Simulation summary

reaction Ru(CH2CHCH2)2(cod)* → Ru(cyclo[CCH2CH2CHCHCH2CH2CH])(CH2CHCH2)2* + H* on Ru(0001) precovered with 7.5 NH per nm², 1.59 nm² cell, cod: 1,5-cyclooctadiene by rev-vdW-DF2 (remark: this method missed its lab check on clean surfaces' barriers; the layer has a lower arrangement that the search missed) → activation barrier relative to the adsorbed reactant 1.28 eV, ETS relative to the gas-phase reactant 0.47 eV
the reaction MoH2Cp2* → MoH2(cyclo[CCHCHCHCH])(Cp)* + H* on Mo(321) precovered with 1.8 (Cp) per nm², 1.67 nm² cell by RPBE//rev-vdW-DF2 (remark: an adsorbate's ring lies on the surface, and has nearly left its metal; an adsorbed state may be short-lived; it may split as it lands) → activation barrier relative to the adsorbed reactant 0.80 eV
reaction Rh(EtCp)(chd)* → Rh(chd)* + (EtCp)* on Rh(211) precovered with 7.9 NH per nm², 1.78 nm² cell, chd: 1,3-cyclohexadiene by r2SCAN+rVV10//rev-vdW-DF2 (remark: the same calculation in rev-vdW-DF2 missed its lab check on clean surfaces' barriers; only an estimate, as no saddle converged; the slab's lower magnetic state isn't used) → activation barrier relative to the adsorbed reactant 1.40 eV, ETS relative to the gas-phase reactant 0.02 eV
reaction IrCp(CO)2* → Ir(cyclo[CCHCHCHCH])(CO)2* + H* on Ir(111) precovered with 5.6 NH per nm², 1.61 nm² surface supercell by RPBE//rev-vdW-DF2 (remark: the layer rearranges into a lower form than its reference; the layer has a lower arrangement that the search missed; counts from the reactant's rearranged layer; the top may be too high, as its layer is in a higher form than the reactant's; the search may have missed a lower arrangement of the layer) → activation barrier relative to the adsorbed reactant 1.59 eV